First-principles data

We ran HSE06+SOC on the GaSb/In0.75Al0.125Ga0.125As heterojunction on a (001) GaSb substrate and found that its CBO (second layer relative to the first layer) is -0.735 eV, its VBO (first layer relative to the second layer) is 0.542 eV, its computed band gap of the first layer is 0.589 eV and its computed band gap of the second layer is 0.396 eV.

When the InGaN (In content 25%)/GaN heterojunction on a (0001) ZnO substrate is calculated with HSE06+SOC, the CBO (second layer relative to the first layer) is 0.573 eV, the computed band gap of the first layer is 2.29 eV and the computed band gap of the second layer is 3.04 eV.

When the InGaAs (In content 50%)/In0.0625Al0.1875Ga0.75As heterojunction on a (001) InP substrate is calculated with HSE06+SOC, the CBO (second layer relative to the first layer) is 0.305 eV, the VBO (first layer relative to the second layer) is -0.0472 eV, the computed band gap of the first layer is 0.652 eV and the computed band gap of the second layer is 0.909 eV.

We ran HSE06+SOC on the In0.3125Al0.125Ga0.5625Sb/In0.3125Al0.25Ga0.4375Sb heterojunction on a (001) In0.3125Ga0.6875Sb substrate and found that its CBO (second layer relative to the first layer) is 0.123 eV, its VBO (first layer relative to the second layer) is 0.0509 eV, its computed band gap of the first layer is 0.490 eV and its computed band gap of the second layer is 0.664 eV.

When the AlAsP (P content 43.75%)/In0.5625Al0.0625Ga0.375P heterojunction on a (001) GaAs substrate is calculated with HSE06+SOC, the CBO (second layer relative to the first layer) is 0.204 eV, the VBO (first layer relative to the second layer) is -0.206 eV, the computed band gap of the first layer is 1.91 eV and the computed band gap of the second layer is 1.91 eV.

We ran HSE06+SOC on the In0.25Ga0.75As0.25P0.75/In0.1875Al0.8125As0.125P0.875 heterojunction on a (001) GaP substrate and found that its CBO (second layer relative to the first layer) is -0.445 eV, its VBO (first layer relative to the second layer) is 0.581 eV, its computed band gap of the first layer is 1.81 eV and its computed band gap of the second layer is 1.94 eV.

We ran a dielectric-dependent hybrid+SOC on the BaSnO3/BaHf0.5Ti0.5O3 heterojunction on a (001) BaSnO3 substrate (remark: this method failed a lab check: barrier for electrons) and found that its CBO (second layer relative to the first layer) is 1.55 eV.

When Hg0.5Cd0.5Te/InSb on InSb(110) is calculated with HSE06+SOC (remark: this method failed a lab check: barrier for electrons), the CBO (second layer relative to the first layer) is 0.0250 eV.